Task: estimate the HSE06 result for a slab cut parallel to the (10-10) plane of CaPbZn (approximately 12 Å thick, with Hg on the outermost Zn sites).
Answer: average DOS within approximately ±0.2 eV of the Fermi level 0.407 states/eV per atom

Q: What does r2SCAN+rVV10 give for the (100) facet of NiRuW2 (I4/mmm, #139) (5.7 Å thick film)?
A: The average DOS within approximately ±0.2 eV of the Fermi level is 0.874 states/eV per atom.